full-Heusler YPd2Bi, mobile holes (h⁺) by HSE06 + SOC -> Seebeck coefficient at 900 K and a carrier concentration of 1e+18 cm⁻³ 12 μV/K, Seebeck coefficient at 900 K and a carrier concentration of 1e+19 cm⁻³ 13 μV/K, Seebeck coefficient at 900 K and a carrier concentration of 1e+20 cm⁻³ 17 μV/K, Seebeck coefficient at 900 K and a carrier concentration of 1e+21 cm⁻³ 43 μV/K
CuZnF5 (P21/c, #14) by r²SCAN and HSE06 -> static k value 9
BaFe2OS2 (Pmmn, #59) by DFT-r2SCAN -> cell volume per atom 20 Å3/atom
Rb2CaP2O6 (R-3m, #166), at 300 K by DFT-r2SCAN -> lattice thermal conductivity κ_L 2.3 W/m-K, κ_L (isotopically pure) 2.3 W/m-K, lattice thermal conductivity at a grain size of 100 nm 2.0 W/m-K, phonon thermal diffusivity D_ph 1.2 mm²/s, heat capacity at constant volume (C_v) 1.96 MJ/(m³ K), heat-capacity-weighted anharmonic phonon linewidth as a percentage of frequency 2.8